Computed values

| Compound | Symmetry | Theory | Remark | Bulk-to-shear modulus ratio | Longitudinal acoustic velocity [km s⁻¹] | S-wave velocity V_S [km s⁻¹] | Debye sound velocity v_D [km s⁻¹] | Debye temp. [K] | Minimum lattice thermal conductivity [W/m·K] |
|---|---|---|---|---|---|---|---|---|---|
| Y2SbAs | #194 | r2SCAN+rVV10 | metallic, and in good metals electrons carry most of the heat | 1.54 | 4.92 | 2.90 | 3.21 | 318 | 0.66 |